Calculated properties

compound & case & method & remark & result \\
\hline
gas-phase dissociation AcOMe⁻ (in loosely held pieces) → CH3OCO + CH3⁻ & parent molecule: methyl acetate & ωB97M-V//ωB97X-D3(BJ) & not checked against measurements; the ion is at best metastable & energy of dissociation at 0 K 3.65 eV \\
decomposition of adsorbed MoO$_2$(CH$_3$)Cl to adsorbed MoO$_2$Cl and adsorbed CH$_3$ on the Mo(321) surface & - & rev-vdW-DF2 & the barrier may be too low, as DFT didn't follow the whole path & Mo-C bond length in the transition state (breaking bond) 2.97 Å; abs(ν$_{imag}$) at the TS, rigid slab 160 cm^-1; net Bader charge on the adsorbate in the activated complex -2.37 e; zero-point energy correction to the forward activation energy -0.04 eV \\
adsorbed TiBr on Al-terminated Al$_3$Ti(110) & - & rev-vdW-DF2 & this method missed its lab check; the program warned about an electronic state & E$_{form}$ (ref. Ti(s), HBr(g), H$_2$(g)) -1.60 eV \\
splitting of a free, rearranged CFClI$_2$⁺ ion into neutral CClI$_2$ and a singly charged fluorine cation & - & ωB97M-V//ωB97X-D3(BJ) & not checked against measurements & energy of dissociation at 0 K 12.44 eV \\